DFT results

* one Se atom on free-standing monolayer 1H-WSe2 with two Se vacancies, one in each face and as close as they can be, in the landing configuration: r2SCAN+rVV10 largest harmonic wavenumber from the guest-only partial Hessian (sheet frozen) 235 cm-1, 2nd largest harmonic wavenumber from the guest-only partial Hessian (sheet frozen) 202 cm-1, 3rd largest harmonic wavenumber from the guest-only partial Hessian (sheet fixed) 198 cm-1